DFT results

Compound & Case & Functional & Remark & Electric quadrupole coupling constant C_Q of the O-17 nucleus [MHz] \\
\hline
amorphous-phase InGaZnO$_4$ & O atom (bonded to 1 In, 1 Ga and 3 Zn; 3.19 Å from the defect) at an O vacancy holding one H (charge +1; as H on metal; the missing O was bonded to 1 Ga and 3 Zn; nearest metals Zn at 1.8 Å, Zn at 1.9 Å, Zn at 2.6 Å, Ga at 3.0 Å and In at 3.4 Å) & HSE06 on r2SCAN geometries & such values missed their lab check; a learned potential made the glass & -2.81 \\